{"compound": "Si-doped layered hexagonal Al0.75Sc0.25N with charge-compensating cation vacancies (Si on 6.25%, vacancies on 2.08% of cation sites), layers held flat", "system": "ε_xx = ε_yy = -3% referred to the wurtzite phase's (0001) plane, one SQS realization, Al32Sc12Si3N48", "method": "r2SCAN+rVV10", "remark": "the same calculation in HSE06 missed its lab check", "calculated E_gap (counting any defect levels) [eV]": 2.50}
{"compound": "HfO2:Nd (Pca2₁, 6.25% cation-site substitution, 1.56% of O sites vacant for charge balance)", "system": "film orientation (001), biaxial strain 0%, one Hf30Nd2O63 SQS, switching path: uniform, via Pbcm, oxygen through the cation planes", "method": "HSE06 on r2SCAN+rVV10 geometries", "remark": "4f levels left out", "calculated E_gap (at the transition state) [eV]": 4.92}
{"compound": "HfO2:Tm (Pca2₁, 6.25% cation-site substitution, 1.56% of O sites vacant for charge balance)", "system": "stress-free, single Hf30Tm2O63 special quasirandom structure, collective polarization reversal through the Pbcm intermediate with oxygen crossing the cation planes", "method": "HSE06 on r2SCAN+rVV10 geometries", "remark": "4f levels left out", "calculated E_gap (at the transition state) [eV]": 4.74}
{"compound": "Ti-alloyed polar Pca2₁ HfO2 with Ti on 6.25% of cation sites", "system": "(001) film biaxially strained by +1%, one Hf30Ti2O64 SQS, P reversal in 32 f.u., lowest path found, path unconstrained", "method": "HSE06 on r2SCAN+rVV10 geometries", "remark": "the saddle is unconfirmed", "calculated E_gap (at the transition state) [eV]": 4.79}
{"compound": "an antiparallel bilayer of GaSe-type AlS in AbbA BaaB stacking", "system": "sites lettered from the bottom, anions in capitals", "method": "HSE06 on r2SCAN+rVV10 geometries", "remark": "not checked against measurements", "calculated E_gap [eV]": 2.53}
{"compound": "polar orthorhombic (Pca21) ZrO2 with Sr on 6.25% of the cation sites and Mo on 6.25% of the cation sites", "system": "stress-free, one quasi-random Zr28Sr2Mo2O64 cell, lowest unconstrained path found for polarization reversal in 32 formula units", "method": "HSE06 on r2SCAN+rVV10 geometries", "calculated E_gap (at the transition state) [eV]": 3.36}
{"compound": "rock-salt MgO with 2 Ge for Mg and 2 Mg vacancies in 16 formula units", "system": "lowest arrangement found, stress-free, space group P4mm", "method": "HSE06 on r2SCAN+rVV10 geometries", "remark": "not checked against measurements", "calculated E_gap [eV]": 4.86}
{"compound": "sulfur-substituted ZnO in the wurtzite structure at an anion-site concentration of 8.33%", "system": "Zn48O44S4 cell at zero stress, uniform ferroelectric switching through the h-BN-like structure", "method": "HSE06 on r2SCAN+rVV10 geometries", "calculated E_gap (at the transition state) [eV]": 2.50}
{"compound": "polar orthorhombic (Pca21) ZrO2", "system": "(101) film at +3% in-plane biaxial strain, single-domain switching via the tetragonal structure", "method": "HSE06 on r2SCAN+rVV10 geometries", "remark": "the tetragonal structure is distorted", "calculated E_gap (at the transition state) [eV]": 5.63}
{"compound": "polar o-Hf0.5Zr0.5O2 co-doped on the cation sublattice with Sc (12.5%) and W (6.25%)", "system": "σ = 0, one Hf13Zr13Sc4W2O64 SQS supercell, coherent polarization reversal with polar/spacer layer exchange", "method": "HSE06 on r2SCAN+rVV10 geometries", "remark": "another path to the same state is lower", "calculated E_gap (at the transition state) [eV]": 4.17}
{"compound": "wz-AlN:Ga,Lu with 16.7% Ga and 16.7% Lu as percentages of all cation sites", "system": "zero pressure, one Al32Ga8Lu8N48 SQS", "method": "HSE06 on r2SCAN+rVV10 geometries", "remark": "this method missed its lab check", "calculated E_gap (counting any defect levels) [eV]": 4.41}
{"compound": "antipolar orthorhombic (Pbca) Hf0.5Zr0.5O2 with Lu on 6.25% of the cation sites and compensating vacancies on 1.56% of the O sites", "system": "clamped to the polar phase's (111) plane at 0% biaxial strain, in its own lowest orientation, one quasi-random Hf15Zr15Lu2O63 cell", "method": "r²SCAN", "remark": "not checked against measurements", "calculated E_gap (counting any defect levels) [eV]": 4.00}
{"compound": "planar-constrained layered-hexagonal Zn0.67Mg0.33O:S (S on 4.17% of anion sites)", "system": "zero pressure, one Zn32Mg16O46S2 SQS", "method": "r2SCAN+rVV10", "remark": "the same calculation in HSE06 missed its lab check", "calculated E_gap (counting any defect levels) [eV]": 1.78}
{"compound": "rock salt ZnS with Mg on 8.33% of the cation sites", "system": "stress-free, one quasi-random Zn44Mg4S48 cell", "method": "HSE06 on r2SCAN+rVV10 geometries", "remark": "this method missed its lab check", "calculated E_gap (counting any defect levels) [eV]": 1.28}
{"compound": "an α-In2Se3-type monolayer of AlInSSe2 (Se-Al-S-In-Se from the bottom)", "system": "relaxed from a polar start, fourfold metal below and sixfold above", "method": "LDA", "remark": "not checked against measurements", "calculated E_gap [eV]": 1.09}
{"compound": "(Be, Zr) co-doped layered hexagonal AlN with 16.7% Be and 16.7% Zr on the cation sites, layers held flat", "system": "zero pressure, one Al32Be8Zr8N48 SQS", "method": "HSE06 on r2SCAN+rVV10 geometries", "remark": "this method missed its lab check", "calculated E_gap (counting any defect levels) [eV]": 1.55}